r2SCAN+rVV10 with independent particles and HSE06's gap, at 2000 nm predicts that Pd3BrCl5 [P-1, no. 2] (gap: HSE06, wavelength: 2000, thickness: 500) has a refractive index at 2000 nm of 2.21 and a birefringence at 2000 nm of 0.640.